Calculated properties

| Compound | Symmetry | Case | Method | Remark | Formation energy [eV] |
|---|---|---|---|---|---|
| α-Al2O3 | R-3c | neutral O interstitial, 40-atom cell, O-rich | SevenNet-l3i5 (machine-learned potential) | - | 3.66 |
| Ga2AlP3 | P3m1 | neutral P-on-Al antisite, 54-atom cell, from the pure elements | PBE | - | 3.03 |
| SnSiO4 | Cmmm | neutral O vacancy (4-fold site), 24-atom cell, from the pure elements | PBEsol | - | 3.71 |
| ordered Ge0.5Si0.5O2 | C2 | neutral fluorine interstitial (F_i), 36-atom cell, from the pure elements | r²SCAN+D3(BJ) | doubtful: it includes the strain energy of another functional's geometry | 0.03 |
| TaTiSi4 | Amm2 | neutral titanium vacancy (V_Ti), 30-atom cell, from the pure elements | PET-OMAD-S (machine-learned potential) | - | 2.55 |
| Li7Pb2 | Cmmm | neutral Li vacancy (site 1 of 6), 36-atom cell, Pb-rich | PBE | - | 0.31 |
| MgO | Fm-3m | neutral O vacancy, 32-atom cell, O-rich | PBEsol | - | 6.90 |
| Fe4Zr3Sb2 | P31m | neutral zirconium vacancy (V_Zr), 27-atom cell, from the pure elements | PBEsol | doubtful | 2.69 |
| ZnAg3 | P63/mmc | neutral C interstitial, 24-atom cell, Zn-rich | r2SCAN | doubtful | 3.12 |
| ordered K1.5Na1.5BS3 | P-1 | neutral boron antisite on the sulfur site (B_S) (site 1 of 3), 28-atom cell, from the pure elements | PBEsol | - | 5.59 |
| AlGa2N3 | P3m1 | neutral nitrogen vacancy (V_N) (site 5 of 6), 36-atom cell, from the pure elements | MACE-MPA-0+D3(BJ) (machine-learned potential) | - | 3.55 |
| WS2 | - | neutral sulfur vacancy (V_S) in a sheet, 36-atom cell, S-rich | PBEsol | - | 3.06 |
| ordered AgCl0.25I0.75 | P3m1 | neutral silver vacancy (V_Ag) (site 1 of 4), 32-atom cell, from the pure elements | PBE+D3(BJ) | - | 0.68 |
| MnSb2Se4 | P-1 | neutral Se vacancy (site 4 of 4), 28-atom cell, from the pure elements | rVV10 | not the ground state | 1.69 |
| ZrNbO4 | P-4m2 | neutral niobium self-interstitial (Nb_i), under -2.4% of biaxial strain in the (001) plane, 24-atom cell, from the pure elements | PBEsol | - | 3.35 |
| ordered WS0.5Se1.5 | Pmn21 | neutral selenium vacancy (V_Se) (site 3 of 3), 24-atom cell, from the pure elements | PBE+D3(BJ) | - | 3.03 |
| ordered KTa0.5Nb0.5O3 | P4/mmm | neutral potassium vacancy (V_K), 40-atom cell, from the pure elements | r2SCAN | doubtful: the cell isn't fully relaxed | 4.90 |
| ordered PbSn2S1.5Se1.5 | Pm | neutral selenium vacancy (V_Se) (site 3 of 3), 24-atom cell, from the pure elements | PBEsol | - | 2.28 |
| SnSi2 | I4/mmm | neutral Sn vacancy, 27-atom cell, Sn-rich | LDA | doubtful: it includes the strain energy of another functional's geometry | 0.90 |
| Al5Ta3 | P4/mmm | neutral tantalum vacancy (V_Ta) (site 1 of 3), 32-atom cell, Al-rich | MACE-MPA-0 (machine-learned potential) | - | 0.97 |
| Zr3HfCN3 | R3m | neutral nitrogen self-interstitial (N_i), 32-atom cell, from the pure elements | r2SCAN | - | 2.64 |
| FeB-type LaSi | Pnma | neutral lanthanum vacancy (V_La), 32-atom cell, Si-rich | LDA | doubtful: it includes the strain energy of another functional's geometry | 1.88 |
| ordered In0.75Al0.25P0.25As0.75 | P3m1 | neutral indium vacancy (V_In) (site 1 of 3), 32-atom cell, from the pure elements | LAK | doubtful: it includes the strain energy of another functional's geometry | 3.32 |
| Si5C3Ge2 | Cm | neutral carbon vacancy (V_C) (site 3 of 3), 30-atom cell, from the pure elements | PBE | - | -1.30 |
| NbTi2HfN4 | P3m1 | neutral hafnium antisite on the titanium site (Hf_Ti) (site 2 of 2), 32-atom cell, from the pure elements | PET-OMat-S (machine-learned potential) | - | -0.17 |
| ordered Sn0.5GeSi1.5N4 | Pm | neutral nitrogen vacancy (V_N) (site 8 of 8), 28-atom cell, from the pure elements | r2SCAN | doubtful: it includes the strain energy of another functional's geometry | 5.73 |
| hexagonal La2O2S | P-3m1 | neutral hydrogen interstitial (H_i), 30-atom cell, from the pure elements | MACE-MPA-0+D3(BJ) (machine-learned potential) | - | 0.11 |
| GaAl2As2Sb | P3m1 | neutral Ga vacancy, 24-atom cell, from the pure elements | PET-OMat-S (machine-learned potential) | - | 2.78 |
| NbRuSr2O6 | I4/m | neutral oxygen vacancy (V_O) (6-fold site), 30-atom cell, from the pure elements | SevenNet-0 (machine-learned potential) | - | 4.39 |
| Al2La2I | P63/mmc | neutral iodine vacancy (V_I), 30-atom cell, from the pure elements | r2SCAN | - | 4.20 |
| InAlAsP | Pmm2 | neutral P-on-As antisite, 32-atom cell, from the pure elements | PBE | doubtful: it includes the strain energy of another functional's geometry | -0.24 |
| W4SeTe7 | Pm | neutral Se-on-Te antisite (site 2 of 7), 24-atom cell, from the pure elements | MACE-MPA-0 (machine-learned potential) | doubtful: it includes the strain energy of another functional's geometry | -0.55 |